DFT results

Crystal  Space group  System  Functional  Result
wurtzite-derived Mg2PN3  -  -2% biaxial strain in the (100) plane  DD-r2SCANH  calculated smallest direct gap 6.864 eV
ordered Cs0.25K0.75H  No. 139  +2.4% biaxial strain in the (001) plane  r²SCAN  lattice constant a 6.058 Å; c 11.58 Å; D_calc 1.987 g/cm^3; mean nearest-neighbor separation 2.839 Å; min. Cs–1NN distance 3.029 Å; longest Cs bond length in the first coordination shell 3.089 Å